First-principles data

VW2Cr in P4/mmm / DFT (r2SCAN) / field gradient Vzz (Cr): -1.13 ×10²¹ V/m² / field gradient's asymmetry (Cr): 0.00 / quadrupole coupling size (Cr): 4.10 MHz / highest NQR line (Cr): 2.05 MHz
RuTeSe in Fdd2 / DFT (r2SCAN) / electron density of states mass: 3.2 m_e / effective density of conduction states at 300 K: 1.4e+20 per cm³ / distance to the next conduction band: 0.00 eV / hole mass: 0.62 m_e / hole density of states mass: 1.0 m_e / effective density of valence states at 300 K: 2.6e+19 per cm³